Computed values

tetragonal N6Sc5Y (#123), V_N^0 (site 3 of 4), 48-atom cell; r2SCAN; average displacement of first-nearest-neighbor atoms away from the defect site: 0.084 Å; maximum host-atom displacement Δr_max: 0.121 Å
BaLaTe2 (R3m), neutral Ba vacancy, 28-atom cell, from the pure elements; HSE06 (remark: doubtful: it includes the strain energy of another functional's geometry); formation energy E_f: 1.52 eV